Calculated properties

When Cd₂Cs₂SSe₂ (space group C2/m, No. 12) ((100) biaxial strain, ε_∥ = +2%, ε_⊥ = 0) is calculated with HSE, the average nearest-neighbor distance ⟨d_NN⟩ is 2.829 Å, the shortest S nearest-neighbour distance is 2.501 Å and the d_max from S to its first coordination shell is 2.501 Å. We ran r²SCAN on GeSn (space group Pmna, No. 53) (uniaxial strain ε = +1% along [010]) and found that its electronic DOS in a window of about ±0.2 eV centered on the Fermi energy is 0.072 states/eV per atom, its elastic strain energy is 0.799 meV per atom and its uniaxial tensile stress (negative in compression) is 0.852 GPa. When TiTaMoAl (space group F-43m) is calculated with EAM (force field), the longitudinal sound velocity v_l (polycrystalline) is 4.774 km/s, the polycrystalline transverse sound velocity is 2.227 km/s and the θ_D from the mean sound velocity is 287.5 K. When N₆Nb₄TaZr (space group P6̄m2, No. 187) is calculated with PET-MAD-S 1.6 (machine-learned potential), the shear modulus (VRH average) is 179.9 GPa, the E_Hill is 433.1 GPa, the elastic tensor component C11 is 486.1 GPa, the elastic tensor component C12 is 161.2 GPa, the elastic tensor component C13 is 82.92 GPa and the elastic tensor component C33 is 564.1 GPa.